{"formula": "sulvanite-type Cu3NbSe4", "xc": "DFT (r2SCAN)", "highest linear electro-optical (Pockels) coefficient [pm/V]": 0.93, "maximum electro-optic figure of merit n³r [pm/V]": 16.9, "largest n³r divided by the dielectric constant along the field [pm/V]": 2.35, "n": 2.635}
{"formula": "CsCdPO4", "sg": "P21", "xc": "DFT (r2SCAN)", "highest linear electro-optical (Pockels) coefficient [pm/V]": 1.12, "maximum electro-optic figure of merit n³r [pm/V]": 5.07, "largest n³r divided by the dielectric constant along the field [pm/V]": 0.73}
{"formula": "MgZnSeS", "sg": "P3m1, no. 156", "xc": "DFT (r2SCAN)", "highest linear electro-optical (Pockels) coefficient [pm/V]": 1.74, "maximum electro-optic figure of merit n³r [pm/V]": 18.7, "largest n³r divided by the dielectric constant along the field [pm/V]": 2.29}
{"formula": "SiO2", "sg": "I-43m, no. 217", "xc": "DFT (r2SCAN)", "highest linear electro-optical (Pockels) coefficient [pm/V]": 0.35, "maximum electro-optic figure of merit n³r [pm/V]": 0.91, "largest n³r divided by the dielectric constant along the field [pm/V]": 0.29, "n": 1.372, "experiment": "SiO2 (amorphous, fused silica): refractive index = 1.45 (visible)"}
{"formula": "Ga3AsTe2Se", "sg": "Cm, no. 8", "xc": "r²SCAN and r²SCAN+rVV10", "highest linear electro-optical (Pockels) coefficient [pm/V]": 5.71, "maximum electro-optic figure of merit n³r [pm/V]": 166, "largest n³r divided by the dielectric constant along the field [pm/V]": 13.2}
{"formula": "Ag2CdSiTe3S", "sg": "Cm, no. 8", "xc": "r²SCAN and r²SCAN+rVV10", "highest linear electro-optical (Pockels) coefficient [pm/V]": 9.33, "maximum electro-optic figure of merit n³r [pm/V]": 225, "largest n³r divided by the dielectric constant along the field [pm/V]": 20.1}
{"formula": "AgIn4GaSe8", "sg": "P-42m, no. 111", "xc": "r²SCAN and r²SCAN+rVV10", "highest linear electro-optical (Pockels) coefficient [pm/V]": 5.59, "maximum electro-optic figure of merit n³r [pm/V]": 107, "largest n³r divided by the dielectric constant along the field [pm/V]": 9.70}
{"formula": "Cd4Te3S", "sg": "Pmm2, no. 25", "xc": "r²SCAN and r²SCAN+rVV10", "highest linear electro-optical (Pockels) coefficient [pm/V]": 5.61, "maximum electro-optic figure of merit n³r [pm/V]": 107, "largest n³r divided by the dielectric constant along the field [pm/V]": 10.2}
{"formula": "B8O", "sg": "Cm, no. 8", "xc": "DFT (r2SCAN)", "highest linear electro-optical (Pockels) coefficient [pm/V]": 0.84, "maximum electro-optic figure of merit n³r [pm/V]": 13.1, "largest n³r divided by the dielectric constant along the field [pm/V]": 1.86}
{"formula": "Mg2CdO3", "sg": "Cc", "xc": "DFT (r2SCAN)", "highest linear electro-optical (Pockels) coefficient [pm/V]": 2.69, "maximum electro-optic figure of merit n³r [pm/V]": 17.5, "largest n³r divided by the dielectric constant along the field [pm/V]": 2.53}
{"formula": "hexagonal SrAl2O4", "sg": "P6_3, no. 173", "xc": "DFT (r2SCAN)", "highest linear electro-optical (Pockels) coefficient [pm/V]": 0.64, "maximum electro-optic figure of merit n³r [pm/V]": 2.90, "largest n³r divided by the dielectric constant along the field [pm/V]": 0.29}
{"formula": "delta1-LiZnPO4", "xc": "DFT (r2SCAN)", "highest linear electro-optical (Pockels) coefficient [pm/V]": 1.04, "maximum electro-optic figure of merit n³r [pm/V]": 4.36, "largest n³r divided by the dielectric constant along the field [pm/V]": 0.85}
{"formula": "HfOSe", "sg": "P213", "xc": "DFT (r2SCAN)", "highest linear electro-optical (Pockels) coefficient [pm/V]": 3.15, "maximum electro-optic figure of merit n³r [pm/V]": 65.4, "largest n³r divided by the dielectric constant along the field [pm/V]": 3.88, "n": 2.749}
{"formula": "SrAl2As2O7", "sg": "R32, no. 155", "xc": "DFT (r2SCAN)", "highest linear electro-optical (Pockels) coefficient [pm/V]": 1.04, "maximum electro-optic figure of merit n³r [pm/V]": 5.53, "largest n³r divided by the dielectric constant along the field [pm/V]": 0.72}
{"formula": "MgZn3S4", "sg": "I-42m, no. 121", "xc": "DFT (r2SCAN)", "highest linear electro-optical (Pockels) coefficient [pm/V]": 1.57, "maximum electro-optic figure of merit n³r [pm/V]": 17.3, "largest n³r divided by the dielectric constant along the field [pm/V]": 2.18}
{"formula": "CaAg2SiSe4", "sg": "I222, no. 23", "xc": "r²SCAN and r²SCAN+rVV10", "highest linear electro-optical (Pockels) coefficient [pm/V]": 2.15, "maximum electro-optic figure of merit n³r [pm/V]": 39.1, "largest n³r divided by the dielectric constant along the field [pm/V]": 2.56}